First-principles data

* KMg4SbBi2 (space group P4/mmm), +0.8% uniaxial strain along [001]: LAK volume 32.5 Å³ per atom